BeSe in F-43m, cleavage on the (111) plane by r2SCAN (remark: this method missed its lab check; may depend on the slab's thickness; leaves out plastic flow and lattice trapping) -> Griffith mode-I fracture toughness (lowest over the crack front's directions) 0.484 MPa m^0.5, Griffith mode-I fracture toughness (highest over the crack front's directions) 0.487 MPa m^0.5
Hf in P6_3/mmc, cleavage along the (0001) plane by r2SCAN (remark: this method missed its lab check; r2SCAN probably overstates the clean faces' magnetism; leaves out plastic flow and lattice trapping) -> Griffith mode-I fracture toughness 0.83 MPa m^0.5